With r²SCAN+rVV10, we obtain for a lone zirconium adatom on monolayer WS2 a closest S separation at the diffusion saddle point (lowest-barrier hop) of 2.60 Å, a perpendicular height at the transition state for the most favourable hop, referenced to the clean surface's highest atom of 2.08 Å, a Bader charge at the saddle point of the lowest-barrier hop of 0.74 e and an adatom spin moment magnitude (Hirshfeld) at the lowest-barrier hopping saddle point of 2.78 Bohr magnetons.